Simulation summary

compound; space group; case; method; remark; result
Ba2CoCuO6; P-3m1; -; SevenNet-0 (machine-learned potential); -; "Hill shear modulus 20.78 GPa; Hill Young's modulus E_H 56.67 GPa; maximum zone-centre vibrational frequency of the computational cell 549.9 1/cm; Poisson's ratio (Voigt–Reuss–Hill average) 0.363; polycrystalline P-wave velocity 4.066 km/s; transverse sound velocity v_t of the polycrystalline aggregate 1.884 km/s"
Rh3Si2; -; (0001) film, about 10 Å thick, with Ni for the outermost Rh; LDA; -; near-Fermi-level density of states (DOS, window half-width ≈ 0.2 eV) 0.267 states/eV per atom
ordered W0.5Mo0.5Te2; Pmn21; atomically thin sheet, number of layers: 2; PBE+D3(BJ); -; work function 4.43 eV
wilkmanite (trinickel tetraselenide); C2/m; (110) face, 10.4-Å-thick slab; PBE; -; "⟨d_NN⟩ 2.352 Å; slab thickness between the outermost nuclei 9.149 Å; minimum interatomic distance 2.287 Å"
ScGaAlN3; I4mm; (110) face, 6.5-Å-thick slab; LDA; -; VBM depth below vacuum 4.50 eV
NbMoSe4; Pmmn; atomically thin sheet, 1-layer slab; LDA; -; work function 5.86 eV
CoZnO2; P-4m2; neutral Co-on-Zn antisite, 32-atom cell, from the pure elements; PBEsol; -; formation energy 1.45 eV
Al2Cu; C2/m; (100) surface, 20.1 Å film; EAM (force field); -; specific surface energy 1.27 J/m^2
vanadium diselenide; P-3m1; atomically thin sheet, number of layers: 5; r2SCAN+D3(BJ); -; "⟨d_NN⟩ 2.468 Å; thickness between the outermost atoms 27.87 Å; average interlayer spacing 6.189 Å"
ordered Mg0.25Zn0.75GeTe3; Pm; -; PBEsol; -; "average distance d_avg from Mg to the 5 nearest atoms 2.845 Å; average distance d_avg from Zn to the 5 nearest atoms 2.824 Å"
CrWB2; Amm2; (010) face, 7.6-Å-thick slab; rVV10; doubtful; near-Fermi-level density of states (DOS, window half-width ≈ 0.2 eV) 0.709 states/eV per atom
zirconium monocarbide; -; (001) slab, ca. 9 Å thick, outermost zirconium exchanged for hafnium; PBEsol; -; calculated band gap 0.00 eV
Ga3ScAl2N6; P31m; (10-10) surface, 14.5 Å film; PBEsol; -; VBM depth below vacuum 5.98 eV
AgCuSn; I4/mmm; -; LDA; doubtful: it includes the strain energy of another functional's geometry; formation energy per atom 0.08 eV atom⁻¹
GaInO3; R-3; (0001) face, 14.1-Å-thick slab; PBEsol; -; "⟨d_NN⟩ 1.986 Å; slab thickness between the outermost nuclei 12.02 Å; minimum interatomic distance 1.918 Å"
ordered Mg0.75Zn0.25O; Pm-3m; Ag substitutional on Zn, substitution level 1/4; PBEsol; -; energy of substitution 3.54 eV
SnP; P-3m1; (11-20) surface, 6.2 Å film; PBE; -; specific surface energy 0.39 J/m^2
NaCo5O3F5; Cm; neutral Co monovacancy (next to 4 F and 2 O), 28-atom supercell; PBE; not the ground state; "total spin magnetic moment of the cell 27 Bohr magnetons; largest atomic spin magnetic moment 2.532 Bohr magnetons"
HfPtGe2; Pmn21; -; AM05; doubtful: it includes the strain energy of another functional's geometry; formation energy per atom -0.51 eV atom⁻¹
MnNiP; Pnma; (010) face, 3.4-Å-thick slab; PBE; -; "⟨d_NN⟩ 2.292 Å; slab thickness between the outermost nuclei 1.994 Å; minimum interatomic distance 2.261 Å"
ordered GeS0.25Se0.5Te0.25; Pm; neutral S-on-Se antisite (site 1 of 2), vs. pure elements, 32 atoms/cell; rVV10; -; formation energy -0.27 eV
antiperovskite Ca3SnO; -; -; MACE-MPA-0 (machine-learned potential); -; bulk modulus K 61 GPa
ordered Mg0.5Zn0.5O; P3m1; In substitutional on Mg, biaxial ε_∥ = -1.5% on (0001), doping level 1/9; LDA; doubtful: it includes the strain energy of another functional's geometry; energy of substitution 3.80 eV
molybdenum monocarbide; F-43m; -; PBE; -; "near-Fermi-level density of states (DOS, window half-width ≈ 0.2 eV) 0.596 states/eV per atom; mean Fermi speed 3.825 10⁵ m/s"
Li6GeMoO8; P2; -; PBE; -; formation energy per atom -2.03 eV atom⁻¹
Nb2CN; Imm2; (100) surface, 9.0 Å film; PBE; -; specific surface energy 2.65 J/m^2
orthorhombic palladium monosilicide; -; Ga substitutional on Si, x_Ga = 12.5%; PBEsol; -; near-Fermi-level density of states (DOS, window half-width ≈ 0.4 eV) 0.263 states/eV per atom
AlTaCSi; R3m; (11-20) face, 4.5-Å-thick slab; PBEsol; -; work function 4.12 eV
PbSnSTe; R3m; (11-20) face, 6.6-Å-thick slab; PBE; -; specific surface energy 0.33 J/m^2
ordered Hf0.5Ti0.5Br4; P2; -; PBE+D3(BJ); doubtful; hole conductivity effective mass (directional harmonic mean) 1.183 m_0
Al2PAs; R3m; under +1% of biaxial strain in the (0001) plane ({111} on the underlying cubic axes); HSEsol; -; "calculated widest DOS gap near the Fermi level E_F 2.045 eV; calculated HOMO-LUMO gap 2.045 eV"
hafnium mononitride; P63mc; (11-20) face, 8.6-Å-thick slab; PBEsol; -; "⟨d_NN⟩ 2.060 Å; slab thickness between the outermost nuclei 7.053 Å; minimum interatomic distance 2.027 Å"